DFT results

Calculations on CrCdAlF<sub>6</sub> in P312, No. 149 with r2SCAN+rVV10 (remark: doubtful: it relaxed to a cell whose proportions differ from the given one's by over 8%) yield a ΔH<sub>f</sub> of -2.43 eV/atom.